Compound; Symmetry; System; Functional; Remark; Result
bare Cu(111); -; full inhibitor layer of benzotriazole (bound by benzotriazole → C6H4N3* + ½ H2), 1.48 nm² cell, 4.7 molecules per nm²; r2SCAN+rVV10; -; vacuum level relative to the Fermi level, E_vac − EF 3.72 eV
S/Mo(110) with 14.3 S atoms nm⁻² adsorbed on the originally clean surface; -; 0.84 nm² cell; r2SCAN+rVV10; "a rebuilt layer, which a real surface needn't reach; this method missed its lab check on level shifts"; "electronic work function 5.49 eV; work function change relative to the unmodified surface 0.83 eV"
adlayer of IrCp on Ir(211); -; 1.09 nm² cell; rev-vdW-DF2; -; "surface work function at 3.7 adsorbates/nm² 3.75 eV; mean Bader partial charge summed over each adsorbate, at 3.7 adsorbates per square nanometer -0.01 e"
atomic F adlayer on the Si/Ti-terminated C54-TiSi₂(131) surface (a < b < c); -; 1.11 nm² cell; rev-vdW-DF2; "the surface itself rearranges; at best metastable in rev-vdW-DF2; may be far too high, as forms that rebuild the surface were set aside"; "surface work function at 18.1 adsorbates/nm² 6.55 eV; mean Bader partial charge summed over each adsorbate, at 18.1 adsorbates per square nanometer -0.79 e"
1,3-cyclohexadiene on Ru(101̄5); -; 1.35 nm² cell, chd: 1,3-cyclohexadiene; rev-vdW-DF2; -; "surface work function at 0.7 adsorbates/nm² 4.37 eV; mean Bader partial charge summed over each adsorbate, at 0.7 adsorbates per square nanometer -0.26 e; surface work function at 1.5 adsorbates/nm² 3.96 eV; mean Bader partial charge summed over each adsorbate, at 1.5 adsorbates per square nanometer -0.30 e; surface work function at 3.0 adsorbates/nm² 3.82 eV; mean Bader partial charge summed over each adsorbate, at 3.0 adsorbates per square nanometer -0.43 e"
Al; Fm3̄m, no. 225; freestanding 2.35-nm-diameter nanowire oriented along the [100] direction, 109 atoms per repeat; RPBE on rescaled r2SCAN geometries; this method missed its lab check on elements' work functions; workfunction ϕ 4.14 eV